Crystal & Theory & Remark & Carbon–carbon distance in the transition structure (bond being broken) [angstrom] & Absolute value of the transition-state imaginary frequency, frozen slab [cm^-1] & Total net Bader charge of the adsorbed species in the TS geometry [e] & E$_{ZPE}$(TS) − E$_{ZPE}$(IS) [eV] \\
\hline
the reaction CCHCHCCO* → CCHCHC* + CO* on Pt(111) & rev-vdW-DF2 & - & 1.92 & 406 & -0.37 & -0.05 \\
isomerization of cyclic C(CH)CHCHCHCH(ads) to CHCHCHCHCCH(ads) over Hf/N-terminated HfN (100) & rev-vdW-DF2 & - & 2.25 & 248 & -1.84 & -0.13 \\
dissociation step *CCCHCC → *CCHCC + *C on the (110) facet of RuAl terminated by both Al and Ru & rev-vdW-DF2 & - & 2.15 & 317 & -2.81 & -0.06 \\
dissociation step *CHC → *CH + *C on the (0001) facet of Ti$_{5}$Si$_{3}$ terminated by both Si and Ti & rev-vdW-DF2 & the program warned about an electronic state & 2.20 & 209 & -2.90 & -0.10 \\